DFT results

* I-covered Cu(100) at a coverage of 7.9 I atoms/nm², starting from the clean surface, 1.01 nm² cell: r²SCAN+rVV10 (remark: a rebuilt layer, which a real surface needn't reach) mean Bader charge on the unmodified surface, lifted Cu bonded to 3 added I -0.02 e, average Bader charge after modification on lifted surface Cu bonded to 3 added I 0.27 e, mean interatomic distance r(Cu–Cu) in the intact back bonds before the surface is modified, for a lifted surface Cu that goes on to bind 3 added I 2.517 Å, bond length d$_{avg}$ after modification (unbroken backbonds to Cu neighbors, lifted surface Cu coordinated to 3 added I) 2.501 Å
* hydroxylated rutile SnO2(110), with 4.7 terminal OH and 4.7 bridging OH per nm², after adsorbing 1.6 HF per nm², 1.29 nm² cell: r²SCAN+rVV10 (remark: sensitive to the slab's thickness) mean Bader charge on the unmodified surface, lifted O bonded to 1 added H -1.24 e, average Bader charge after modification on lifted surface O bonded to 1 added H -1.23 e
* F-covered Al(100) at a coverage of 3.1 F atoms/nm², starting from the clean surface, 1.27 nm² cell: r²SCAN+rVV10 (remark: a rebuilt layer, which a real surface needn't reach) mean Bader charge before modification of surface Al bonded to 1 F of the added atoms 0.00 e, average Bader charge on surface Al atoms with 1 added F, after surface modification 0.36 e, ⟨d(Al–Al)⟩ of the intact back bonds before modification for surface Al bonded to 1 of the added F atoms 2.842 Å, post-modification average Al–Al back-bond distance (unbroken bonds) at surface Al sites with 1 added F 2.843 Å
* Si0.5Ge0.5(100)-(2×1), with one H on each dimer atom, after adsorbing 3.3 HCl per nm², 1.23 nm² cell: r²SCAN+rVV10 (remark: a rebuilt layer, which a real surface needn't reach; one random arrangement of the alloy) mean Bader charge before modification of surface Ge bonded to 1 H of the added atoms 0.14 e, average Bader charge on surface Ge atoms with 1 added H, after surface modification 0.54 e, mean length of the intact back bonds to Ge, Si before the modification (surface Ge bonded to 1 H of the added atoms) 2.424 Å, mean length of the intact back bonds to Ge, Si after the modification (surface Ge bonded to 1 H of the added atoms) 2.396 Å